DFT results

According to HSE, orthorhombic ScAlTe3 [Imm2] (1/1 superlattice) has a calculated bandgap energy of 2.20 eV. At the HSE03 level, tetragonal PtAuNiGa [P4/mmm] (2/2 superlattice) shows a calculated bandgap energy of 0.00 eV.